Simulation summary

With RPBE + harmonic transition-state theory on rescaled rev-vdW-DF2 geometries and vibrations, we obtain for inward diffusion of S at the Si-terminated ZrSi2(021) surface (axes c < a < b, 1.6 S atoms/nm², from its most stable site on the surface to that up to 2.58 Å deep) (remark: not checked against measurements) a common logarithm of the first-order rate constant (s⁻¹) at 200 °C of -38.0, a common logarithm of the first-order rate constant (s⁻¹) at 300 °C of -29.2 and a common logarithm of the first-order rate constant (s⁻¹) at 400 °C of -23.0.
Calculations on the reaction Si-Si + NH3 → Si-NH2 + H-Si of one molecule with one Si-Si bond in amorphous hydrogenated silicon-rich nitride (SiN:H) with 13 atomic percent hydrogen (simulation cell Si₅₂N₅₆H₁₆) (at one 2.37 Å bond picked as typical, with the attacked Si bonded to 2 N and 2 Si, and the leaving Si to 1 H, 2 N and 1 Si at angles of 100°, 114° and 119° to the bond) with transition-state theory on r2SCAN+rVV10 (remark: not checked against measurements; the glass is a bond-switching model; other bonds change too; may be several orders of magnitude too high; the highest of 2 saddles; a higher saddle may lie on the way; no tunnelling or back reaction) yield a decadic logarithm of the rate coefficient in s⁻¹ for a molecule in the site neighbouring the bond at 25 °C of -45.2 and a log10 of the rate in s⁻¹, normalized per bond, at the equilibrium gas loading for 1 bar and 25 °C of -45.2.
Calculations on outward fluorine transport at the (111)-oriented molybdenum surface (1.9 F atoms/nm², from its most stable site up to 2.15 Å deep to that on the surface) with RPBE + harmonic transition-state theory on rescaled rev-vdW-DF2 geometries and vibrations (remark: not checked against measurements) yield a common logarithm of the first-order rate constant (s⁻¹) at 200 °C of 5.8, a common logarithm of the first-order rate constant (s⁻¹) at 300 °C of 7.0 and a common logarithm of the first-order rate constant (s⁻¹) at 400 °C of 7.9.